1. Ni2IrB (Cmcm), 193Ir nuclear gamma resonance (NGR) spectrum: r2SCAN Ir Mössbauer shift δ (w.r.t. Ir metal) -0.31 mm/s
2. BaIrCuGa (R3m), 193Ir nuclear gamma resonance (NGR) spectrum: r2SCAN Ir Mössbauer shift δ (w.r.t. Ir metal) 0.70 mm/s
3. Cs2AgIrF6 (Fm-3m), 193Ir nuclear gamma resonance (NGR) spectrum: r2SCAN Ir Mössbauer shift δ (w.r.t. Ir metal) -3.16 mm/s, quadrupole splitting (QS) at the Ir site 0.00 mm/s
4. IrSiTe (P21/c), 193Ir Mössbauer spectrum: r2SCAN Ir Mössbauer shift δ (w.r.t. Ir metal) -0.07 mm/s
5. BaIr2GaAs (I4mm), 193Ir nuclear gamma resonance (NGR) spectrum: r2SCAN Ir Mössbauer shift δ (w.r.t. Ir metal) -0.75 mm/s
6. BiIrBr6 (C2), 193Ir nuclear gamma resonance (NGR) spectrum: r2SCAN+rVV10 Ir Mössbauer shift δ (w.r.t. Ir metal) -1.99 mm/s
7. Mn5Ir (Cmmm), 193Ir nuclear gamma resonance (NGR) spectrum: r2SCAN Ir Mössbauer shift δ (w.r.t. Ir metal) 0.88 mm/s
8. Zr2IrCu (Pmc21), 193Ir Mössbauer spectrum: r2SCAN Ir Mössbauer shift δ (w.r.t. Ir metal) 2.34 mm/s
9. Ac4Ir2S (R-3m), 193Ir Mössbauer spectrum: r2SCAN+rVV10 Ir Mössbauer shift δ (w.r.t. Ir metal) 3.35 mm/s
10. Hf2CoIr (P4/mmm), 193Ir nuclear gamma resonance (NGR) spectrum: r2SCAN Ir Mössbauer shift δ (w.r.t. Ir metal) 1.39 mm/s
11. Rb2K2IrO4 (C2/m), 193Ir Mössbauer spectrum: r2SCAN Ir Mössbauer shift δ (w.r.t. Ir metal) 1.82 mm/s
12. Nb2IrAu (P4/mmm), 193Ir nuclear gamma resonance (NGR) spectrum: r2SCAN Ir Mössbauer shift δ (w.r.t. Ir metal) 1.20 mm/s